formula & space group & system & theory & remark & result & measured \\
\hline
α-W$_{2}$C & P$\bar{3}$m1 & - & GGA-PBEsol & - & near-Fermi-level density of states (DOS, window half-width ≈ 0.2 eV) 0.466 states/eV per atom; mean magnitude of the group velocity on the Fermi surface 6.908 10⁵ m/s & - \\
NiAg & R-3m & - & GGA-PBEsol & doubtful & near-Fermi-level density of states (DOS, window half-width ≈ 0.2 eV) 0.997 states/eV per atom; spin polarization near the Fermi level -38.19 % & - \\
CuHfN$_{2}$ & P3m1 & -1.5% uniaxial strain along [0001] & rSCAN & - & near-Fermi-level density of states (DOS, window half-width ≈ 0.2 eV) 0.819 states/eV per atom; mean magnitude of the group velocity on the Fermi surface 2.630 10⁵ m/s & - \\
Ag2AuNbO4 & P-6m2 & - & SCAN & doubtful: the k-mesh, or the interpolation on it, may be too coarse & near-Fermi-level density of states (DOS, window half-width ≈ 0.2 eV) 0.156 states/eV per atom & - \\
Hf$_{2}$ZrNb$_{2}$N$_{5}$ & R$\bar{3}$m & +2% biaxial strain in the (0001) plane & r²SCAN & - & near-Fermi-level density of states (DOS, window half-width ≈ 0.2 eV) 0.413 states/eV per atom & - \\
HfSi$_{3}$C$_{2}$Ge$_{2}$ & P3m1 & at 3 GPa & GGA-PBE & - & near-Fermi-level density of states (DOS, window half-width ≈ 0.2 eV) 0.341 states/eV per atom & - \\
MnFe$_{5}$Sn$_{2}$Ge$_{2}$ & Cm & +2% uniaxial strain along [100] & GGA-PBE & - & near-Fermi-level density of states (DOS, window half-width ≈ 0.2 eV) 0.538 states/eV per atom; spin polarization near the Fermi level -3.17 %; largest on-site spin moment 2.153 Bohr magnetons; elastic strain energy 3.731 meV per atom; uniaxial stress (+ tensile, − compressive) 3.810 GPa & - \\
ReSSe & P$\bar{3}$m1 & +3% biaxial strain in the (0001) plane, other dimensions held & PBE+D3(BJ) & - & near-Fermi-level density of states (DOS, window half-width ≈ 0.2 eV) 0.739 states/eV per atom; elastic strain energy 11.54 meV per atom; average of the two in-plane principal stresses (tension taken as positive) 3.460 GPa & - \\
InGaPSb & P3m1 & - & RPBE & - & near-Fermi-level density of states (DOS, window half-width ≈ 0.2 eV) 0.155 states/eV per atom; mean magnitude of the group velocity on the Fermi surface 3.369 10⁵ m/s & - \\
rock salt CoO & Fm$\bar{3}$m & - & GGA-PBE & not the ground state; doubtful & near-Fermi-level density of states (DOS, window half-width ≈ 0.2 eV) 2.051 states/eV per atom; spin polarization near the Fermi level -75.98 %; single-crystal elastic constant C11 171.1 GPa & C11 261.23 GPa (single crystal, 298 K) \\
Ti3P2S3 & P-62m & - & LDA & doubtful & near-Fermi-level density of states (DOS, window half-width ≈ 0.2 eV) 0.328 states/eV per atom & - \\
ordered Ba$_{0.5}$Sr$_{0.5}$Pb$_{3}$ & Fm$\bar{3}$m & - & r²SCAN & doubtful & near-Fermi-level density of states (DOS, window half-width ≈ 0.2 eV) 0.327 states/eV per atom & - \\